| crystal | symmetry | system | functional | remark | result |
|---|---|---|---|---|---|
| rhombohedral SrLaAsSe | R3m | P-on-Se substitution, 1 in 7 | DFT-r2SCAN | doubtful | net spin moment of the cell 0.499 μB; largest spin moment on one atom 0.081 μB |
| L21 NbRu2Al | - | - | WC | - | density of states within about 0.4 eV of the Fermi level 0.126 states/eV per atom |
| orthorhombic In2Sn5 (010) surface | Immm | 11.2 Å film | DFT-r2SCAN | - | surface energy 0.33 J/m2 |
| tetragonal CaRh2Al2 (100) surface | P4/mbm | 11.1 Å film | r²SCAN+rVV10 | doubtful: it includes the strain energy of another functional's geometry | surface energy 2.07 J/m2 |
| HfNb2WC3 | R3m | Mo substituting for Nb (3-fold site), 1 in 14 | DFT-PBEsol | - | density of states within about 0.4 eV of the Fermi level 0.345 states/eV per atom |
| SrPd2Ga3 | P6/mmm | neutral Sr vacancy, 36-atom cell, from the pure elements | PET-OMat-S (machine-learned potential) | - | formation energy 2.78 eV |
| tetragonal RuCo3CuAl3 | P4mm | neutral vacancy on the Al sublattice (next to 9 Al, 1 Co and 4 Ru), 32-atom cell, from the pure elements | DFT-HSE06 | doubtful: it includes the strain energy of another functional's geometry | formation energy 2.93 eV |
| monoclinic Pb3Sn3S4TeSe | Cm | - | DFT-PBEsol | - | density 6.916 g/cm³; mean distance to the nearest neighbour 2.921 Å; lattice constant a 41.82 Å; lattice constant b 4.207 Å; lattice constant c 7.272 Å; β of the conventional cell 99.87 ° |
| trigonal Li2PdBr6 | P-31m | atomically thin sheet, 3 layers | vdW-DF2 | - | calculated smallest direct gap 0.798 eV |
| monoclinic In5Ga3P4As4 | Cm | - | MACE-MPA-0+D3(BJ) (machine-learned potential) | - | formation energy -0.23 eV/atom |
| W5Mo3 | P4/mmm | - | DFT-HSE06 | doubtful | density of states within about 0.2 eV of the Fermi level 0.387 states/eV per atom |
| monoclinic ScIn2Ga4AlAs8 | Pm | - | DFT (LDA) | doubtful: it includes the strain energy of another functional's geometry | formation energy -0.32 eV/atom |
| L21 ThAu2In (110) surface | - | 5.0 Å film | DFT-PBEsol | - | surface energy 1.10 J/m2 |
| hexagonal Co3Ni3Cu (10-10) surface | P6_3/m | 11.3 Å film | DFT-r2SCAN | - | surface energy 2.44 J/m2 |
| trigonal Mo2PtC | P-3m1 | S-on-C substitution, 1 in 9 | SevenNet-l3i5 (machine-learned potential) | - | substitution energy 1.58 eV |
| orthorhombic Hf2Nb3MoN6 | Amm2 | - | DFT-HSE06 | - | density of states within about 0.4 eV of the Fermi level 0.260 states/eV per atom |